Computed values

Cd3HgSe4 (space group Pmc21), (110) surface, 11.3 Å film | HSE12s | computed band gap E_g 1.99 eV